formula	space group	functional	result
Co3SnN	Fd-3m	DFT-r2SCAN	principal component of the electric field gradient at the cobalt site 3.47 ×10²¹ V/m²; EFG asymmetry (Co) 0.26; magnitude of the Co quadrupole coupling constant 35.2 MHz; highest Co NQR frequency 7.49 MHz; principal component of the electric field gradient at the tin site 38.1 ×10²¹ V/m²; EFG asymmetry (Sn) 0.04
CoSn4	P3121	DFT-r2SCAN	principal component of the electric field gradient at the cobalt site -1.17 ×10²¹ V/m²; EFG asymmetry (Co) 0.82; magnitude of the Co quadrupole coupling constant 11.9 MHz; highest Co NQR frequency 2.36 MHz